Relaxed structures from a DFT study of SiH3N(CH3)2 adsorbed on Si-terminated Mo3Si(110) precovered with 3.7 N(CH3)2 per nm²

They can include metastable forms and reference structures, such as a clean host or a free molecule. Learned potentials proposed many of the starting structures, and made any amorphous part.

A slab (C12H39Mo48N6Si25), relaxed in rev-vdW-DF2 with the first 32 atoms held:
130
Lattice="11.9807 0 0 -3.9936 11.2955 0 0 0 27.5" pbc="T T F"
Si 5.99 0 6
Si 9.984 1.412 6
Si 1.997 2.824 6
Si 5.99 4.236 6
Si -1.997 5.648 6
Si 1.997 7.06 6
Si 5.99 8.472 6
Si -1.997 9.884 6
Mo 0.499 0.706 6.865
Mo 3.494 0.706 6.865
Mo -0.499 3.53 6.865
Mo 8.486 3.53 6.865
Mo 4.493 6.354 6.865
Mo 7.488 6.354 6.865
Mo 0.499 9.178 6.865
Mo 3.494 9.178 6.865
Mo 7.987 0.706 7.729
Mo 5.99 2.118 7.729
Mo 3.994 3.53 7.729
Mo 1.997 4.942 7.729
Mo 0 6.354 7.729
Mo -1.997 7.766 7.729
Mo 7.987 9.178 7.729
Mo 5.99 10.589 7.729
Mo 1.498 2.118 8.594
Mo 10.483 2.118 8.594
Mo 6.489 4.942 8.594
Mo 9.485 4.942 8.594
Mo 2.496 7.766 8.594
Mo 5.491 7.766 8.594
Mo -1.498 10.589 8.594
Mo 1.498 10.589 8.594
Si 3.997 1.399 9.438
Si 7.982 2.818 9.44
Si -0.002 4.228 9.445
Si 4.01 5.663 9.428
Si 0.008 8.487 9.437
Si 7.986 11.29 9.429
Si 7.98 7.06 9.451
Si 3.994 9.882 9.457
Mo 9.454 0.632 10.349
Mo 5.425 3.473 10.293
Mo 2.567 3.59 10.274
Mo 1.483 6.278 10.319
Mo -1.45 6.433 10.305
Mo -2.562 9.116 10.329
Mo 6.56 9.242 10.324
Mo 6.507 0.774 10.35
Mo 2 0.694 11.1
Mo -0.038 2.09 11.139
Mo 7.979 4.92 11.141
Mo 9.966 3.505 11.152
Mo 5.983 6.346 11.18
Mo 3.99 7.782 11.172
Mo 2.008 9.186 11.156
Mo 0.004 10.582 11.193
Mo 7.536 2.157 12.05
Mo 0.435 4.896 12.015
Mo -0.406 7.863 11.99
Mo 3.584 5.033 12.134
Mo 8.427 7.641 12.089
Mo 4.475 10.586 12.087
Mo 7.563 10.737 12.124
Mo 4.414 2.041 12.162
Si 1.952 2.899 12.583
Si 6.018 4.179 12.732
Si -1.95 5.675 12.688
Si 6.051 8.568 12.689
Si -2.046 9.814 12.737
Si 1.982 7.006 12.831
Si 5.995 0.028 12.905
Si 9.982 1.414 12.917
H 3.429 5.123 13.936
H 4.439 1.917 13.985
N -3.099 10.504 14.117
H 2.156 0.907 14.201
Si 3.912 3.512 14.161
N 9.357 6.505 14.17
H -1.176 3.835 14.312
H 7.576 5.421 14.289
H -0.138 10.278 14.512
N 10.166 1.86 14.643
N 1.945 7.238 14.59
H -0.789 7.524 14.57
H 3.227 8.889 14.563
N 1.837 10.968 14.64
H 8.104 8.632 14.702
C 1.343 0.451 14.778
H 0.518 1.173 14.845
N 5.558 4.121 14.806
H 6.472 2.248 14.903
H 0.779 5.522 14.935
H 5.283 6.22 14.933
C 8.282 5.923 14.957
H 7.671 0.536 15.079
C 10.688 3.115 15.135
C -1.631 7.056 15.104
C 8.291 9.62 15.134
C 2.922 8.083 15.24
C 0.599 10.575 15.272
H 3.14 3.297 15.433
H 5.664 11.241 15.353
C 1.485 6.183 15.465
H 7.757 6.722 15.508
H 3.828 7.521 15.542
H 7.331 10.021 15.483
H -0.296 2.989 15.613
C 6.311 3.111 15.556
C 5.373 5.353 15.602
C 2.874 11.293 15.593
C 9.975 0.926 15.735
H 8.671 5.199 15.699
H -1.233 6.246 15.74
H 1.72 0.227 15.791
H 2.319 5.548 15.827
H -2.09 7.806 15.762
H 4.165 0.113 15.87
H 7.29 3.504 15.869
H 10.017 3.551 15.903
H -3.016 9.537 16.006
H 0.745 9.716 15.954
H 3.318 10.402 16.073
H 4.463 5.28 16.223
H 2.495 8.52 16.159
H 10.91 0.791 16.314
H 6.224 5.5 16.278
H 6.476 0.632 16.412
H 9.211 1.292 16.449
H 0.986 6.607 16.357
H 5.75 2.793 16.454

A slab (C12H39Mo48N6Si25), relaxed in rev-vdW-DF2 with the first 32 atoms held:
130
Lattice="11.9807 0 0 -3.9936 11.2955 0 0 0 27.5" pbc="T T F"
Si 5.99 0 6
Si 9.984 1.412 6
Si 1.997 2.824 6
Si 5.99 4.236 6
Si -1.997 5.648 6
Si 1.997 7.06 6
Si 5.99 8.472 6
Si -1.997 9.884 6
Mo 0.499 0.706 6.865
Mo 3.494 0.706 6.865
Mo -0.499 3.53 6.865
Mo 8.486 3.53 6.865
Mo 4.493 6.354 6.865
Mo 7.488 6.354 6.865
Mo 0.499 9.178 6.865
Mo 3.494 9.178 6.865
Mo 7.987 0.706 7.729
Mo 5.99 2.118 7.729
Mo 3.994 3.53 7.729
Mo 1.997 4.942 7.729
Mo 0 6.354 7.729
Mo -1.997 7.766 7.729
Mo 7.987 9.178 7.729
Mo 5.99 10.589 7.729
Mo 1.498 2.118 8.594
Mo 10.483 2.118 8.594
Mo 6.489 4.942 8.594
Mo 9.485 4.942 8.594
Mo 2.496 7.766 8.594
Mo 5.491 7.766 8.594
Mo -1.498 10.589 8.594
Mo 1.498 10.589 8.594
Si 0.001 0.004 9.425
Si 3.986 1.417 9.437
Si 7.984 2.845 9.433
Si 3.997 5.648 9.438
Si 7.988 7.051 9.448
Si 0.021 8.473 9.421
Si 3.978 9.895 9.444
Si 0.017 4.234 9.465
Mo 9.433 0.635 10.319
Mo 6.52 0.803 10.304
Mo 5.417 3.479 10.312
Mo 2.542 3.598 10.331
Mo -1.428 6.409 10.304
Mo -2.535 9.119 10.309
Mo 6.52 9.233 10.308
Mo 1.481 6.261 10.368
Mo 2.001 0.687 11.148
Mo 9.986 3.503 11.128
Mo 3.993 7.77 11.133
Mo 1.998 9.167 11.144
Mo -0.012 10.595 11.141
Mo -0.033 2.094 11.154
Mo 8.016 4.943 11.178
Mo 5.995 6.363 11.165
Mo 7.597 2.18 12.049
Mo 8.471 7.743 12.041
Mo -0.43 7.871 11.961
Mo 7.553 10.617 11.978
Mo 0.396 4.853 12.143
Mo 4.411 10.53 12.066
Mo 4.42 2.061 12.218
Mo 3.59 5.088 12.194
Si 6.029 0.094 12.659
Si 1.97 2.906 12.663
Si 6.07 4.204 12.71
Si -1.995 5.772 12.722
Si 10 1.301 12.844
Si 6.078 8.457 12.783
Si -2.023 9.844 12.849
Si 2.015 7.083 12.904
H 4.569 2.015 14.031
H 3.516 5.229 13.975
H 3.579 9.155 14.069
Si 4.028 3.607 14.199
N -1.121 5.237 14.211
H 0.736 9.223 14.247
H 4.781 10.535 14.217
H 0.501 1.105 14.27
H 9.847 3.402 14.313
H 3.008 0.742 14.383
N 5.533 8.542 14.485
N 10.403 1.151 14.578
H -0.441 7.183 14.621
N 2.037 7.602 14.62
C 4.474 9.509 14.601
N -1.783 10.117 14.586
N 5.778 4.13 14.691
H 5.391 6.219 14.811
H 6.527 2.159 14.884
C 10.283 4.146 14.982
C -0.225 1.096 15.093
H -2.659 8.299 15.136
C 1.325 8.783 15.064
C -1.113 11.267 15.15
H 8.409 1.095 15.243
C -0.675 6.256 15.155
C 6.545 3.112 15.431
C 5.924 5.433 15.361
H 6.995 5.695 15.391
H 7.292 7.877 15.409
H 2.008 9.569 15.446
H 3.339 3.44 15.523
H 7.587 3.443 15.542
H 2.932 5.908 15.517
H -0.108 11.013 15.547
C 9.429 1.15 15.648
H -0.924 3.673 15.606
C 6.493 8.613 15.569
C -2.198 9.179 15.603
H 11.912 0.171 15.682
H 9.497 4.539 15.659
H 0.226 5.911 15.686
C 2.668 6.945 15.748
H 6.97 9.607 15.653
H 4.197 9.698 15.653
H 0.001 1.948 15.766
H -1.468 6.46 15.898
H 0.642 8.535 15.899
H 2.293 0.397 15.986
H 3.588 7.467 16.076
H -1.34 8.843 16.215
H 9.584 0.287 16.324
H 9.506 2.061 16.277
H -2.927 9.64 16.298
H 6.106 2.966 16.435
H 5.544 5.377 16.397
H 5.998 8.389 16.534
H 1.977 6.923 16.613

A slab (C12H39Mo48N6Si25), relaxed in rev-vdW-DF2 with the first 32 atoms held:
130
Lattice="11.9807 0 0 -3.9936 11.2955 0 0 0 27.5" pbc="T T F"
Si 5.99 0 6
Si 9.984 1.412 6
Si 1.997 2.824 6
Si 5.99 4.236 6
Si -1.997 5.648 6
Si 1.997 7.06 6
Si 5.99 8.472 6
Si -1.997 9.884 6
Mo 0.499 0.706 6.865
Mo 3.494 0.706 6.865
Mo -0.499 3.53 6.865
Mo 8.486 3.53 6.865
Mo 4.493 6.354 6.865
Mo 7.488 6.354 6.865
Mo 0.499 9.178 6.865
Mo 3.494 9.178 6.865
Mo 7.987 0.706 7.729
Mo 5.99 2.118 7.729
Mo 3.994 3.53 7.729
Mo 1.997 4.942 7.729
Mo 0 6.354 7.729
Mo -1.997 7.766 7.729
Mo 7.987 9.178 7.729
Mo 5.99 10.589 7.729
Mo 1.498 2.118 8.594
Mo 10.483 2.118 8.594
Mo 6.489 4.942 8.594
Mo 9.485 4.942 8.594
Mo 2.496 7.766 8.594
Mo 5.491 7.766 8.594
Mo -1.498 10.589 8.594
Mo 1.498 10.589 8.594
Si 11.97 0.024 9.428
Si 4.015 1.401 9.44
Si 7.994 2.828 9.446
Si -0.001 4.232 9.422
Si 7.967 7.064 9.444
Si 0.01 8.482 9.431
Si 3.981 9.877 9.444
Si 4.006 5.647 9.45
Mo 9.388 0.628 10.332
Mo 6.585 0.763 10.322
Mo 2.551 3.581 10.311
Mo 1.462 6.297 10.319
Mo -1.461 6.417 10.302
Mo -2.55 9.126 10.314
Mo 6.507 9.288 10.297
Mo 5.482 3.45 10.353
Mo 1.997 0.705 11.127
Mo 0.026 2.123 11.12
Mo 9.977 3.549 11.142
Mo 5.995 6.334 11.149
Mo -0.019 10.585 11.143
Mo 8.003 4.951 11.171
Mo 3.993 7.772 11.178
Mo 2.013 9.171 11.171
Mo 4.417 2.054 12.017
Mo 0.448 4.854 11.979
Mo 3.507 4.967 12.029
Mo 8.477 7.723 12.024
Mo -0.466 7.83 11.977
Mo 7.551 10.672 12.039
Mo 7.587 2.24 12.253
Mo 4.427 10.477 12.312
Si 5.984 0.107 12.646
Si 9.998 1.382 12.613
Si 6.09 8.522 12.636
Si 1.994 2.852 12.845
Si -1.895 5.715 12.84
Si 1.97 6.984 12.82
Si -2.01 9.845 12.821
Si 5.964 4.255 12.88
H 7.391 2.61 13.979
H 0.4 8.845 14.282
H 5.497 6.738 14.425
H 3.378 0.483 14.477
H -0.403 2.007 14.504
N 1.727 7.242 14.543
Si 7.973 1.063 14.558
N 1.62 2.598 14.554
N 5.646 4.647 14.597
N 10.002 5.511 14.583
N -1.901 10.118 14.564
N 4.543 10.59 14.603
H -0.21 4.382 14.735
H 8.168 6.498 14.689
H 2.571 9.846 14.828
H 0.714 0.702 14.93
H 6.609 11.037 14.857
C 0.525 1.783 15.05
C 0.642 8.063 15.023
H 3.852 8.634 15.019
H 8.636 8.658 14.993
H 3.292 3.697 15.135
H 2.913 5.628 15.107
H 5.406 2.632 15.177
C 5.592 5.967 15.202
H -0.274 7.466 15.213
C 3.573 9.675 15.235
C -0.953 11.015 15.193
C -1.144 4.569 15.29
C 8.777 5.798 15.282
H 6.144 9.368 15.268
C 5.824 10.423 15.317
H 6.75 0.915 15.423
H 10.322 3.598 15.44
H 8.177 4.881 15.441
H 9.018 1.687 15.452
C -2.616 9.291 15.518
C 2.526 3.058 15.588
C 5.72 3.598 15.599
C 2.202 6.331 15.552
H -0.059 10.487 15.576
H 6.481 6.191 15.817
H 4.725 6.043 15.876
H 6.746 3.473 16.003
H 1.373 5.749 15.997
H 0.924 8.566 15.969
H 2.57 0.22 16.055
H 0.35 2.001 16.118
H 3.043 2.225 16.098
H -1.934 8.633 16.091
H -3.162 9.923 16.247
H -0.877 4.963 16.292
H 8.976 6.255 16.272
H 3.551 9.834 16.33
H 1.985 3.633 16.362
H 2.703 6.876 16.379
H 5.707 10.717 16.377
H 5.061 3.836 16.452

A slab (C12H39Mo48N6Si25), relaxed in rev-vdW-DF2 with the first 32 atoms held:
130
Lattice="11.9807 0 0 -3.9936 11.2955 0 0 0 27.5" pbc="T T F"
Si 5.99 0 6
Si 9.984 1.412 6
Si 1.997 2.824 6
Si 5.99 4.236 6
Si -1.997 5.648 6
Si 1.997 7.06 6
Si 5.99 8.472 6
Si -1.997 9.884 6
Mo 0.499 0.706 6.865
Mo 3.494 0.706 6.865
Mo -0.499 3.53 6.865
Mo 8.486 3.53 6.865
Mo 4.493 6.354 6.865
Mo 7.488 6.354 6.865
Mo 0.499 9.178 6.865
Mo 3.494 9.178 6.865
Mo 7.987 0.706 7.729
Mo 5.99 2.118 7.729
Mo 3.994 3.53 7.729
Mo 1.997 4.942 7.729
Mo 0 6.354 7.729
Mo -1.997 7.766 7.729
Mo 7.987 9.178 7.729
Mo 5.99 10.589 7.729
Mo 1.498 2.118 8.594
Mo 10.483 2.118 8.594
Mo 6.489 4.942 8.594
Mo 9.485 4.942 8.594
Mo 2.496 7.766 8.594
Mo 5.491 7.766 8.594
Mo -1.498 10.589 8.594
Mo 1.498 10.589 8.594
Si 3.981 1.411 9.444
Si 7.979 2.827 9.423
Si 3.99 5.667 9.437
Si 7.992 7.042 9.436
Si 0.022 8.482 9.435
Si 3.988 9.878 9.446
Si -3.988 11.291 9.437
Si 0.007 4.242 9.462
Mo 9.446 0.627 10.293
Mo 6.532 0.778 10.341
Mo 5.416 3.446 10.284
Mo 2.497 3.624 10.344
Mo 1.45 6.3 10.348
Mo -1.422 6.391 10.328
Mo -2.547 9.087 10.282
Mo 6.547 9.221 10.339
Mo 1.999 0.699 11.122
Mo -0.006 2.096 11.14
Mo 9.972 3.51 11.126
Mo 7.97 4.936 11.112
Mo 5.99 6.37 11.148
Mo 4.004 7.8 11.176
Mo 2.024 9.208 11.171
Mo 0.018 10.608 11.166
Mo 7.563 2.221 12.021
Mo 3.539 5.095 11.996
Mo -0.423 7.883 11.978
Mo 4.523 10.538 12.047
Mo 4.402 2.004 12.117
Mo 8.412 7.652 12.077
Mo 7.517 10.623 12.059
Mo 0.378 4.791 12.338
Si 5.899 4.149 12.635
Si -2.066 9.787 12.633
Si 9.994 1.405 12.749
Si -1.995 5.644 12.716
Si 6.026 0.127 12.842
Si 2.009 2.861 12.757
Si 1.931 7.075 12.875
Si 6.055 8.473 12.893
H 0.597 5.211 14
N 9.155 6.501 14.11
H 2.068 0.411 14.24
N 3.044 2.286 14.174
H 7.495 5.198 14.287
H 4.565 10.711 14.309
Si -0.422 3.698 14.422
H 3.447 9.295 14.403
N 10.374 2.127 14.536
H 8.587 3.27 14.533
H 4.436 6.706 14.454
H -1.09 7.638 14.453
H 0.855 9.333 14.465
N 2.502 11.196 14.536
H 3.8 4.204 14.633
N 1.763 7.426 14.625
N 5.923 8.163 14.639
C 3.614 10.316 14.781
H -0.086 0.693 14.887
C 2.63 1.076 14.906
C 8.129 5.833 14.92
C -1.957 7.26 15.013
C 9.077 2.501 15.147
H 7.416 9.554 15.124
H 8.424 1.618 15.183
C 3.481 3.29 15.153
H 2.52 5.569 15.25
C 5.002 7.228 15.238
C 1.119 8.583 15.222
H 3.502 0.523 15.281
H 5.455 1.522 15.309
C 10.997 1.085 15.383
H 0.608 3.126 15.362
H -1.249 4.497 15.399
H 7.492 6.587 15.39
H -2.491 8.129 15.433
H 10.284 0.264 15.529
C 1.928 6.401 15.633
C 6.658 8.929 15.62
C 5.992 0.636 15.669
H 4.344 2.928 15.733
H 8.601 5.222 15.708
H 1.99 1.352 15.764
H -1.594 6.617 15.836
H 0.206 8.291 15.772
H 2.663 3.522 15.859
H 5.527 6.464 15.851
H 4.284 7.739 15.905
H 3.846 10.251 15.858
H 0.951 5.997 15.976
H 1.786 9.05 15.971
H 9.227 2.895 16.166
H 5.993 9.582 16.222
H 5.309 0.036 16.307
H 6.812 0.987 16.322
H 7.177 8.27 16.345
H 11.279 1.502 16.364
H 2.437 6.815 16.525

A slab (C12H39Mo48N6Si25), relaxed in rev-vdW-DF2 with the first 32 atoms held:
130
Lattice="11.9807 0 0 -3.9936 11.2955 0 0 0 27.5" pbc="T T F"
Si 5.99 0 6
Si 9.984 1.412 6
Si 1.997 2.824 6
Si 5.99 4.236 6
Si -1.997 5.648 6
Si 1.997 7.06 6
Si 5.99 8.472 6
Si -1.997 9.884 6
Mo 0.499 0.706 6.865
Mo 3.494 0.706 6.865
Mo -0.499 3.53 6.865
Mo 8.486 3.53 6.865
Mo 4.493 6.354 6.865
Mo 7.488 6.354 6.865
Mo 0.499 9.178 6.865
Mo 3.494 9.178 6.865
Mo 7.987 0.706 7.729
Mo 5.99 2.118 7.729
Mo 3.994 3.53 7.729
Mo 1.997 4.942 7.729
Mo 0 6.354 7.729
Mo -1.997 7.766 7.729
Mo 7.987 9.178 7.729
Mo 5.99 10.589 7.729
Mo 1.498 2.118 8.594
Mo 10.483 2.118 8.594
Mo 6.489 4.942 8.594
Mo 9.485 4.942 8.594
Mo 2.496 7.766 8.594
Mo 5.491 7.766 8.594
Mo -1.498 10.589 8.594
Mo 1.498 10.589 8.594
Si 0.01 0.001 9.415
Si 4.004 1.411 9.445
Si 7.985 2.831 9.433
Si 0.007 4.232 9.416
Si 3.998 5.656 9.448
Si 7.972 7.048 9.442
Si 3.987 9.878 9.444
Si 0.002 8.457 9.457
Mo 9.425 0.633 10.293
Mo 6.546 0.775 10.343
Mo 5.433 3.474 10.349
Mo 2.584 3.595 10.309
Mo 1.456 6.281 10.341
Mo -1.456 6.414 10.335
Mo -2.536 9.08 10.304
Mo 6.53 9.268 10.325
Mo 2.013 0.687 11.138
Mo 0.009 2.116 11.117
Mo 9.984 3.544 11.132
Mo 0.002 10.555 11.138
Mo 7.981 4.947 11.161
Mo 5.994 6.357 11.157
Mo 4.002 7.769 11.158
Mo 2.009 9.177 11.162
Mo 7.585 2.25 12.027
Mo 0.418 4.778 11.995
Mo 7.6 10.724 11.999
Mo 4.439 1.971 12.086
Mo 3.572 5.08 12.146
Mo 8.429 7.707 12.084
Mo -0.451 7.784 12.145
Mo 4.439 10.522 12.132
Si 6.029 0.004 12.747
Si 9.942 1.357 12.651
Si 2.058 2.881 12.652
Si 1.999 7.004 12.74
Si 6.025 8.533 12.714
Si -2.039 9.777 12.681
Si 5.931 4.164 12.793
Si -1.985 5.653 12.82
N 5.266 9.509 14.123
N 5.291 0.841 14.222
N 4.761 4.783 14.15
N 0.857 7.349 14.158
H 5.596 6.724 14.276
H 3.486 8.41 14.344
H 1.223 9.405 14.334
H -0.512 11.05 14.371
H 0.561 5.266 14.517
N 9.649 5.423 14.534
H 7.118 10.515 14.481
H 7.095 1.913 14.606
H 10.414 3.475 14.624
H 3.976 2.89 14.668
H 8.824 7.353 14.735
C 5.1 5.985 14.915
C 4.148 9.043 14.946
C 4.176 0.311 15.014
H 0.981 1.15 14.97
C 0.915 8.565 14.967
C 6.203 10.206 15.014
C 4.138 3.872 15.12
C 0.627 6.22 15.07
C 6.293 1.39 15.152
C 9.81 4.168 15.227
H 4.177 6.417 15.33
C 8.887 6.394 15.286
H 3.577 9.913 15.309
H 8.833 3.676 15.427
H 3.157 4.276 15.425
H -0.085 8.772 15.384
H 5.736 11.117 15.425
H 3.625 1.139 15.488
H 7.854 6.044 15.482
H -0.316 6.36 15.618
H 6.757 0.579 15.745
H 5.772 5.733 15.758
H 1.464 6.14 15.79
H 1.626 8.46 15.81
H 4.506 8.478 15.827
H 6.506 9.541 15.846
H -2.564 10.218 15.849
H 0.543 10.95 15.827
H 5.829 2.097 15.854
H -0.025 2.276 15.91
C 0.762 1.513 15.992
H 4.768 3.78 16.024
H 10.311 4.315 16.208
H 9.359 6.605 16.269
H 1.68 2.009 16.375
N 0.322 0.416 16.84
C -2.748 10.591 16.875
H -1.764 10.858 17.316
H -3.17 9.763 17.464
H 10.106 1.593 17.598
Si 11.19 0.71 18.125
H 6.65 10.686 18.562
H -0.212 1.385 19.339

A slab (C12H39Mo48N6Si25), relaxed in rev-vdW-DF2 with the first 32 atoms held:
130
Lattice="11.9807 0 0 -3.9936 11.2955 0 0 0 27.5" pbc="T T F"
Si 5.99 0 6
Si 9.984 1.412 6
Si 1.997 2.824 6
Si 5.99 4.236 6
Si -1.997 5.648 6
Si 1.997 7.06 6
Si 5.99 8.472 6
Si -1.997 9.884 6
Mo 0.499 0.706 6.865
Mo 3.494 0.706 6.865
Mo -0.499 3.53 6.865
Mo 8.486 3.53 6.865
Mo 4.493 6.354 6.865
Mo 7.488 6.354 6.865
Mo 0.499 9.178 6.865
Mo 3.494 9.178 6.865
Mo 7.987 0.706 7.729
Mo 5.99 2.118 7.729
Mo 3.994 3.53 7.729
Mo 1.997 4.942 7.729
Mo 0 6.354 7.729
Mo -1.997 7.766 7.729
Mo 7.987 9.178 7.729
Mo 5.99 10.59 7.729
Mo 1.498 2.118 8.594
Mo 10.483 2.118 8.594
Mo 6.49 4.942 8.594
Mo 9.485 4.942 8.594
Mo 2.496 7.766 8.594
Mo 5.491 7.766 8.594
Mo -1.498 10.59 8.594
Mo 1.498 10.59 8.594
Si 7.992 2.828 9.422
Si -0.003 4.232 9.44
Si 3.987 5.658 9.437
Si 7.991 7.063 9.426
Si 3.982 9.872 9.438
Si 3.979 1.407 9.46
Si 0.004 8.486 9.451
Si -3.981 11.289 9.459
Mo 9.43 0.619 10.286
Mo 6.545 0.764 10.321
Mo 5.443 3.461 10.318
Mo 2.527 3.604 10.342
Mo 1.415 6.287 10.311
Mo -1.408 6.427 10.307
Mo -2.533 9.105 10.347
Mo 6.514 9.25 10.342
Mo 0 2.105 11.13
Mo 9.992 3.531 11.134
Mo 7.981 4.956 11.117
Mo 5.988 6.357 11.133
Mo 1.987 9.183 11.137
Mo 1.995 0.706 11.222
Mo 4.003 7.777 11.162
Mo 0.003 10.6 11.174
Mo 7.561 2.237 11.984
Mo 3.593 5.033 12.015
Mo 8.379 7.648 11.998
Mo 4.459 2.086 12.069
Mo 0.419 4.81 12.148
Mo 4.419 10.492 12.107
Mo 7.498 10.608 12.101
Mo -0.423 7.887 12.159
Si 9.926 1.322 12.637
Si -1.936 5.716 12.642
Si 1.936 6.978 12.66
Si 6.027 0.09 12.752
Si 2.04 2.876 12.783
Si 6.01 4.211 12.809
Si -2.08 9.825 12.775
Si 5.978 8.504 12.876
N 1.131 3.792 14.148
N 3.199 10.878 14.124
N -1.236 8.89 14.151
H -0.511 2.455 14.275
H 2.634 8.843 14.303
H 0.42 10.182 14.338
H 8.295 5.107 14.402
H 4.824 6.332 14.393
N 6.482 4.055 14.521
H 8.999 7.733 14.549
H 7.638 1.622 14.553
H 2.862 4.935 14.617
N 5.97 8.073 14.602
C 0.038 3.161 14.909
C 3.028 9.659 14.923
H 4.798 2.877 14.956
C -0.204 9.536 14.968
C 7.624 0.641 15.052
C 1.95 4.556 15.104
C 7.668 4.604 15.149
C -2.073 8.09 15.061
H 7.201 9.694 15.103
C 5.17 7.016 15.181
H -0.665 3.937 15.26
H 4.004 9.362 15.321
H 8.641 0.43 15.424
H -1.511 7.206 15.409
H 0.426 8.763 15.436
C 5.577 3.454 15.479
H 1.381 5.426 15.478
H 1.032 0.028 15.627
H 8.269 3.802 15.625
C 6.586 8.925 15.598
H 4.277 7.403 15.714
H 0.445 2.629 15.787
H 2.347 9.84 15.774
H -0.661 10.148 15.767
H 6.929 0.69 15.911
H 7.416 5.337 15.941
H 5.757 6.441 15.918
H -2.374 8.695 15.933
H 2.236 3.916 15.957
H 5.075 4.221 16.106
H 3.279 1.196 16.16
H 6.12 2.775 16.161
H 5.836 9.442 16.233
H 7.232 8.336 16.277
Si 0.76 0.191 17.086
C 3.216 1.458 17.228
H 11.34 0.645 17.337
H 3.612 2.481 17.348
N 1.835 1.408 17.683
H -3.075 10.143 17.748
H 3.886 0.776 17.794
C 1.65 1.939 19.024
H 2.009 2.982 19.073
H 0.584 1.935 19.293
H 2.2 1.361 19.794

A slab (C12H39Mo48N6Si25), relaxed in rev-vdW-DF2 with the first 32 atoms held:
130
Lattice="11.9807 0 0 -3.9936 11.2955 0 0 0 27.5" pbc="T T F"
Si 5.99 0 6
Si 9.984 1.412 6
Si 1.997 2.824 6
Si 5.99 4.236 6
Si -1.997 5.648 6
Si 1.997 7.06 6
Si 5.99 8.472 6
Si -1.997 9.884 6
Mo 0.499 0.706 6.865
Mo 3.494 0.706 6.865
Mo -0.499 3.53 6.865
Mo 8.486 3.53 6.865
Mo 4.493 6.354 6.865
Mo 7.488 6.354 6.865
Mo 0.499 9.178 6.865
Mo 3.494 9.178 6.865
Mo 7.987 0.706 7.729
Mo 5.99 2.118 7.729
Mo 3.994 3.53 7.729
Mo 1.997 4.942 7.729
Mo 0 6.354 7.729
Mo -1.997 7.766 7.729
Mo 7.987 9.178 7.729
Mo 5.99 10.589 7.729
Mo 1.498 2.118 8.594
Mo 10.483 2.118 8.594
Mo 6.489 4.942 8.594
Mo 9.485 4.942 8.594
Mo 2.496 7.766 8.594
Mo 5.491 7.766 8.594
Mo -1.498 10.589 8.594
Mo 1.498 10.589 8.594
Si 0.005 0.018 9.446
Si 8.009 2.828 9.435
Si -0.001 4.226 9.435
Si 3.996 5.644 9.427
Si 7.974 7.067 9.444
Si -0.01 8.486 9.442
Si 3.987 9.872 9.434
Si 4.002 1.397 9.455
Mo 9.453 0.606 10.309
Mo 6.587 0.76 10.31
Mo 5.466 3.455 10.328
Mo 2.541 3.576 10.321
Mo 1.455 6.294 10.315
Mo -1.454 6.416 10.318
Mo -2.576 9.144 10.342
Mo 6.515 9.284 10.305
Mo 9.983 3.553 11.13
Mo 7.995 4.944 11.147
Mo 5.989 6.316 11.132
Mo 3.971 7.76 11.134
Mo 1.99 9.166 11.146
Mo 1.998 0.71 11.19
Mo 0.017 2.117 11.16
Mo -0.01 10.597 11.152
Mo 0.468 4.891 12.005
Mo 3.532 4.997 11.991
Mo 8.451 7.696 12.03
Mo -0.468 7.815 12.013
Mo 4.478 2.094 12.057
Mo 7.53 2.199 12.06
Mo 4.433 10.453 12.246
Mo 7.52 10.699 12.23
Si 9.906 1.405 12.628
Si 6.049 8.455 12.601
Si 6.038 0.069 12.673
Si 2.019 2.88 12.836
Si -1.957 5.691 12.831
Si -2.021 9.857 12.848
Si 5.953 4.231 12.854
Si 1.948 6.993 12.853
H 4.246 10.39 14.045
H 7.586 10.624 14.073
H 6.796 6.532 14.403
Si 5.933 10.479 14.365
H 3.764 0.141 14.461
H 0.006 1.653 14.535
H 8.507 3.805 14.477
N 10.03 5.253 14.539
N 2.256 7.391 14.542
N 1.632 2.985 14.556
N 6.113 4.549 14.59
H 4.046 6.293 14.6
N -1.578 9.825 14.562
H 0.592 8.662 14.715
H 10.094 3.154 14.936
H 3.24 4.283 14.919
H 7.846 1.195 15.018
C 9.427 4.031 15.034
H -0.586 6.77 15.039
H -2.84 8.194 14.991
H 5.366 2.653 15.134
H 2.145 9.424 15.149
C 0.634 2.203 15.247
C 6.628 5.772 15.178
C 3.528 7.088 15.158
H 4.198 7.972 15.173
C 1.564 8.476 15.197
H 6.118 9.221 15.189
C -0.8 10.864 15.208
C 2.456 3.749 15.471
C -1.014 5.856 15.471
C -2.356 9.042 15.503
N 9.719 0.422 15.612
C 5.816 3.546 15.597
H -0.173 5.178 15.71
H 7.585 5.606 15.703
H 2.55 0.274 15.766
C 8.392 0.923 15.934
H 1.103 1.477 15.938
H -0.014 2.852 15.864
H 5.913 6.179 15.918
H -0.089 10.428 15.934
H 1.853 4.492 16.026
H -3.152 9.645 15.986
H 6.732 3.233 16.133
H 9.174 4.145 16.105
H 2.939 3.082 16.212
H 3.387 6.751 16.204
H 1.392 8.24 16.267
H -1.705 8.645 16.303
H 5.116 3.947 16.352
H -1.524 6.113 16.419
H 7.776 0.184 16.494
H 8.482 1.822 16.567
H 7.526 11.16 16.569
C 10.517 0.238 16.818
H 10.635 1.2 17.347
H 6.059 10.813 17.524
